Simulation summary

Ge2 Ni1 Rh1(110) surface in Pmc2_1, No. 26 by the study of adsorption in HSE06 (starting from r2SCAN's structures) → ΔE_ads(CO) at the HSE06 level -1.28 eV
Sr2Sn in Pnma, (100) surface, slab: large by the study of adsorption in HSE06 (starting from r2SCAN's structures) → ΔE_ads(CO) at the HSE06 level -0.42 eV
Cu4S3I in Pmn21, (010) surface by the study of adsorption in HSE06 (starting from r2SCAN+rVV10's structures) → ΔE_ads(CO) at the HSE06 level -0.47 eV
Au6 Rb4 S2 Se3(10-12) surface in P-62c, No. 190, slab: large by the study of adsorption in HSE06 (starting from r2SCAN+rVV10's structures) → ΔE_ads(CO) at the HSE06 level -0.09 eV
Ag2 Hg1 Sn1 Te4(101) surface in I-4, No. 82, slab: large by the study of adsorption in HSE06 (starting from r2SCAN+rVV10's structures) → ΔE_ads(CO) at the HSE06 level -0.14 eV
LiCuCl4 in P21/c, (001) surface by the study of adsorption in HSE06 (starting from r2SCAN+rVV10's structures) → ΔE_ads(CO) at the HSE06 level 0.01 eV
S1 Si1 Te1(100) surface in P2_1/c, No. 14 by the study of adsorption in HSE06 (starting from r2SCAN+rVV10's structures) → ΔE_ads(CO) at the HSE06 level 0.01 eV
Cl5 Cs2 In1(100) surface in P4/mmm, No. 123 by the study of adsorption in HSE06 (starting from r2SCAN+rVV10's structures) → ΔE_ads(CO) at the HSE06 level -0.08 eV
Al1 P3 Pt7 Sr2(001) surface in I-4m2, No. 119 by the study of adsorption in HSE06 (starting from r2SCAN's structures) → ΔE_ads(CO) at the HSE06 level -1.412 eV
Ge1 Se6 Si2(20-1) surface in C2/c, No. 15 by the study of adsorption in HSE06 (starting from r2SCAN+rVV10's structures) → ΔE_ads(CO) at the HSE06 level -0.19 eV
As1 Cd2 P3 Si2(30-1) surface in C2, No. 5, slab: large by the study of adsorption in HSE06 (starting from r2SCAN's structures) → ΔE_ads(CO) at the HSE06 level -0.36 eV
Cl7 Te1 Zr3(0001) surface in P-3m1, No. 164, slab: large by the study of adsorption in HSE06 (starting from r2SCAN+rVV10's structures) → ΔE_ads(CO) at the HSE06 level -0.01 eV
B10 Ba5 Rh14(111) surface in Fmmm, No. 69 by the study of adsorption in HSE06 (starting from r2SCAN's structures) → ΔE_ads(CO) at the HSE06 level -2.785 eV
In2Te5(II) in C2/c, No. 15, (001)-oriented surface by the study of adsorption in HSE06 (starting from r2SCAN+rVV10's structures) → ΔE_ads(CO) at the HSE06 level 0.02 eV
Ba4 O1 P2(131) surface in Cmce, No. 64 by the study of adsorption in HSE06 (starting from r2SCAN+rVV10's structures) → ΔE_ads(CO) at the HSE06 level -0.96 eV
AgMg2InS4 in Pmn21, (110) surface, slab: large by the study of adsorption in HSE06 (starting from r2SCAN's structures) → ΔE_ads(CO) at the HSE06 level -0.43 eV